Simulation summary

Crystal	Functional	Remark	Result
CuAu (101) on top of Si$_3$N$_4$ (10$\bar{1}$0) (α-silicon nitride structure)	r2SCAN+rVV10 with HSE06 band edges	-	electron barrier 4.40 eV
amorphous Al0.7Nb0.3O1.8 on 4H-SiC	r2SCAN with hybrid band edges	a learned potential made the glass; this method failed a lab check: barrier for electrons	electron barrier 0.394 eV
Ru (10$\bar{1}$1)/1L Bi$_2$Se$_3$ contact	r2SCAN+rVV10 with HSE06 band edges	the sheet didn't stay whole; this method failed a lab check: a barrier's change between two contacts, against spectra	electron barrier -0.711 eV
CaGe$_2$ on F-terminated diamond (111)	r2SCAN with HSE06 band edges	this method failed its lab check	electron barrier 2.66 eV; hole barrier 2.64 eV
Ca on Ga$_2$AsSb (001)	r2SCAN with HSE06 band edges	this method failed a lab check: a barrier's change between two contacts on one III–V crystal; this method failed a lab check: a barrier's change between two nitrides or other such compounds on Si or Ge	electron barrier -0.10 eV; hole barrier 0.51 eV
P63/mcm Ti5Si3(10-10) on I23 Bi12GeO20(110)	r2SCAN+rVV10 with HSE06 band edges	this method failed a lab check: a barrier's change between two metals on one substrate	electron barrier 1.03 eV
hexagonal Ti$_2$AlN (0001)/orthorhombic BiTaO$_4$ (100)	r2SCAN+rVV10 with HSE06 band edges	this method failed a lab check: a barrier's change between two metals on one substrate	electron barrier 0.29 eV
Sn (100) on top of SiO$_2$ (001) (α-cristobalite structure)	r2SCAN+rVV10 with HSE06 band edges	-	electron barrier 1.91 eV